DFT results

[r²SCAN] H12CuSnN2O6 (P-1, no. 2): magnetic moment per atom = 0.05 μB/atom
[r²SCAN] ordered CdS0.25Se0.25Te0.5 (P3m1, no. 156), (0001) plane strained biaxially by +0.75%: εzz (z normal to the (0001) plane) = -0.656 %
[PBE+D3(BJ)] Pt2SSe3 (P3m1): volume = 19.1 A^3/atom
[GGA-PBE] CuAu-ordered GaAs0.5P0.5: calculated density = 4.571 g cm⁻³, average nearest-neighbor distance = 2.423 angstrom, lattice constant a = 3.980 angstrom, c = 5.627 angstrom, average of the 4 shortest interatomic distances from the Ga site = 2.437 angstrom